First-principles data

PBE+D3(BJ) run on Ga4As3Bi in Pmm2, +1.5% biaxial strain in the (001) plane, other dimensions held finished: density of states within about 0.2 eV of the Fermi energy = 0.017 states/eV per atom
DFT-PBE run on Ni6FeMn in No. 123, ε = +3% along [001], all other strain components zero finished: density of states within about 0.2 eV of the Fermi energy = 0.720 states/eV per atom, degree of spin polarisation around EF = -34.47 %, maximum spin magnetic moment on a single atom = 3.156 Bohr magnetons
DFT-PBE run on Cr3Si in No. 223, (111) biaxial strain, ε∥ = -3.6%, ε⊥ = 0 finished: density of states within about 0.2 eV of the Fermi energy = 0.652 states/eV per atom, strain energy = 63.47 meV per atom, mean in-plane stress (negative in compression) = -25.61 GPa
DFT-r2SCAN run on SnP3 in No. 166, at 2 GPa finished: density of states within about 0.2 eV of the Fermi energy = 0.215 states/eV per atom
DFT-PBE run on NbFePb2O6 in No. 123 finished: density of states within about 0.2 eV of the Fermi energy = 0.235 states/eV per atom, degree of spin polarisation around EF = -46.87 %, maximum spin magnetic moment on a single atom = 3.631 Bohr magnetons [measured: PbFe0.5Nb0.5O3 (alloy, rhombohedral perovskite, R3): ordered moment 2.55 μB (polycrystal, for Fe, 4.2 K, neutron diffraction)]
PBEsol+D3 run on Sn2Cu3Ag3 in No. 25 finished: density of states within about 0.2 eV of the Fermi energy = 0.264 states/eV per atom
DFT (LDA) run on CdHgMn2 in No. 225, under uniaxial strain of +1.2% in the [111] direction finished: density of states within about 0.2 eV of the Fermi energy = 0.551 states/eV per atom, mean Fermi speed = 4.529 10⁵ m/s, maximum spin magnetic moment on a single atom = 4.117 Bohr magnetons
DFT (LDA) run on Ni3Pt in No. 47 finished: density of states within about 0.2 eV of the Fermi energy = 1.680 states/eV per atom, mean Fermi speed = 2.185 10⁵ m/s, degree of spin polarisation around EF = -72.14 %, maximum spin magnetic moment on a single atom = 0.725 Bohr magnetons
PW91 run on Nb2TaTiN4 in No. 123, at 4.5 GPa finished: density of states within about 0.2 eV of the Fermi energy = 0.443 states/eV per atom
DFT-r2SCAN run on VTiZrN in No. 187, (0001) biaxial strain, ε = -3% finished: density of states within about 0.2 eV of the Fermi energy = 0.982 states/eV per atom, strain energy = 32.02 meV per atom, mean in-plane stress (negative in compression) = -12.05 GPa
DFT-PBEsol run on Ti3Hf2N5 in No. 166, (0001) biaxial strain, ε = -1% finished: density of states within about 0.2 eV of the Fermi energy = 0.410 states/eV per atom
WC run on AlCu2Rh in No. 10, constrained to the NiCu2Al lattice finished: density of states within about 0.2 eV of the Fermi energy = 0.403 states/eV per atom, mean Fermi speed = 5.440 10⁵ m/s